Rh4Li8O11 (space group No. 1) | DFT-r2SCAN | intraband plasma frequency: 0.50 eV | RMS Fermi velocity: 0.63 ×10⁵ m/s | product of electrical resistivity ρ and carrier mean free path λ: 130 ×10⁻¹⁶ Ω m² | minimum plasma energy ħω_p: 0.32 eV | maximum plasma energy ħω_p: 0.66 eV | ρλ along the most favorable axis: 84.2 ×10⁻¹⁶ Ω m²
C12H15N3O4 (space group P1) | DFT-HSE06 | theoretical band-gap energy: 3.82 eV